Formula & Symmetry & Method & Shear modulus [GPa] & Young's modulus [GPa] \\
\hline
La$_8$Ga$_7$Si$_9$ & No. 187 & r²SCAN+rVV10 & 46 & 117 \\
ZnGa2GeN4 & I-42m & r2SCAN & 108 & 273 \\
Ca$_4$LaBiTa$_2$O$_{12}$ & No. 1 & r2SCAN & 63 & 162 \\
TiNb$_3$Te$_3$I$_5$ & No. 8 & r²SCAN+rVV10 & 25 & 63 \\